{"compound": "MnNiAs", "space_group": "P63mc", "method": "PBE", "energy of formation [eV/atom]": -0.19}
{"compound": "Rb₂KAlF₆", "space_group": "P3̄m1", "method": "HSE06", "calculated least direct gap [eV]": 7.38, "density [g/cm³]": 2.73, "energy above competing phases [meV/atom]": 52, "observed": "Rb2KAlF6 (elpasolite, Fm-3m): density 3.554 g/cm³ (single crystal, 293 K, X-ray density, single-crystal X-ray diffraction)"}
{"compound": "Fe6Zn2CN", "space_group": "Amm2", "method": "r2SCAN", "volume [Å³/atom]": 11.2}
{"compound": "Ac2Cu2O5", "space_group": "Pbam", "method": "r²SCAN linear response", "magnon bandwidth by linear response [meV]": 382, "Curie-Weiss temperature by linear response [K]": -252, "magnon speed by linear response [km/s]": 179.4, "mean-field Néel temperature by linear response [K]": 432}
{"compound": "GdRhSnH₂", "space_group": "P6₃/mmc", "method": "r2SCAN", "largest atomic moment [μB]": 7.02, "magnetisation [T]": 1.20, "size of the spin polarisation at Fermi level [%]": 15, "lead of parallel spins over the best other order [meV per magnetic atom]": 14}
{"compound": "K₂CuPdF₆", "space_group": "I4/mmm", "method": "r2SCAN", "largest atomic moment [μB]": 1.25, "magnetisation [T]": 0.00}
{"compound": "Cd2AuScTe4", "space_group": "R-3m", "system": "start: r²SCAN", "method": "G0W0 from r²SCAN", "least direct gap by G0W0 from r2SCAN [eV]": 2.19, "excess of the least direct gap over the band gap by G0W0 from r2SCAN [eV]": 0.14}
{"compound": "YIrSb", "space_group": "Pnma", "method": "r2SCAN", "volume [Å³/atom]": 21.2}
{"compound": "SrCo(AsO₄)(OH)", "space_group": "P2₁2₁2₁", "method": "r²SCAN+U", "density [g/cm³]": 4.72, "energy above competing phases [meV/atom]": -27}
{"compound": "Ca₃La₄Ta₂N₈", "space_group": "I4/mmm", "method": "the learned potential PET-MAD, at its own relaxed structure and not DFT's", "volume, as a learned potential alone relaxes it [Å³ per atom]": 18.62, "formation energy, as a learned potential alone relaxes it [eV per atom]": -1.313, "energy above rivals, as a learned potential alone relaxes it [meV per atom]": 142}
{"compound": "K₂CrCl₄", "space_group": "Cmce", "method": "r²SCAN+rVV10 fit to orders, Monte Carlo", "Curie temperature by the fit to orders [K]": 234}
{"compound": "Re₂Os₂P", "space_group": "P6₃/mmc", "method": "PBE", "volume [Å³/atom]": 14.1}
{"compound": "LuAsOBr", "space_group": "P3̄m1", "method": "r²SCAN+rVV10", "net moment [μB/atom]": 0.00}
{"compound": "Li₂ZnO₂", "space_group": "R3̄m", "method": "r2SCAN", "volume [Å³/atom]": 11.3}
{"compound": "Rb₂AgVCl₆", "space_group": "C2/m", "method": "r²SCAN+rVV10", "remark": "the magnetic order is undecided", "largest atomic moment [μB]": 1.74, "magnetisation [T]": 0.09, "lead of parallel spins over the best other order [meV per magnetic atom]": 0.0}
{"compound": "CuFeCl₄", "space_group": "P4̄2c", "method": "r²SCAN+U", "volume [Å³/atom]": 24.8}
{"compound": "Ho₃Mg₃PdIn₂H₃", "space_group": "P6̄2m", "method": "r2SCAN", "remark": "4f moments left out", "net moment [μB/atom]": 0.00}
{"compound": "B3 AlP", "method": "a fit to the RPA's screening (on r²SCAN's bands)", "inverse range of the screening [Å⁻¹]": 1.20}
{"compound": "FeSb₃ skutterudite", "method": "the calculation of magnetocrystalline anisotropy (cubic symmetry alone, to second order)", "self-consistent anisotropy constant K in r2SCAN [MJ/m³]": 0.00, "self-consistent anisotropy energy per magnetic atom in r2SCAN [meV]": 0.000}
{"compound": "LuTiO₃ perovskite", "method": "r²SCAN+rVV10", "volume [Å³/atom]": 11.1}
{"compound": "Rb2TcOBr4", "space_group": "P4/mmm", "method": "r²SCAN+rVV10", "volume [Å³/atom]": 29.9}
{"compound": "KBaPaO₄", "space_group": "P4/mmm", "method": "HSE06", "calculated band gap [eV]": 4.54}
{"compound": "MgPtAu₄", "space_group": "P6̄", "method": "r2SCAN", "net moment [μB/atom]": 0.00}
{"compound": "KBiZn2Te4", "space_group": "P-3m1", "method": "HSE06", "calculated least direct gap [eV]": 2.02, "density [g/cm³]": 5.56, "energy above competing phases [meV/atom]": 54}
{"compound": "CsIF₄", "space_group": "I4/mcm", "method": "PBE", "energy of formation [eV/atom]": -1.97}
{"compound": "MnCoPtAl", "space_group": "F4̄3m", "method": "r2SCAN", "volume [Å³/atom]": 13.2}
{"compound": "V₂SiO₄", "space_group": "Fd3̄m", "method": "PBE", "volume [Å³/atom]": 10.4}
{"compound": "K₂CoH₇", "space_group": "P6₃mc", "method": "r2SCAN", "density [g/cm³]": 2.02, "energy above competing phases [meV/atom]": 10, "cohesive energy [eV/atom]": 2.50}
{"compound": "Cr2MnSi6", "space_group": "Fmmm", "method": "r2SCAN", "volume [Å³/atom]": 11.6}
{"compound": "FeI2", "space_group": "C2/m", "system": "double counting: fixed, kelvin: 600", "method": "PBEsol+DMFT at 600 K with a fixed double counting, paramagnetic", "paramagnet's largest lasting local moment along one axis by DMFT [μB]": 3.5, "largest instantaneous local moment along one axis by DMFT [μB]": 3.57}
{"compound": "BiF₃", "space_group": "R3̄c", "method": "HSE06", "calculated band gap [eV]": 4.64}
{"compound": "RbAgSe", "space_group": "P63/mmc", "method": "a fit to the RPA's screening (on r²SCAN's bands)", "inverse range of the screening [Å⁻¹]": 1.17}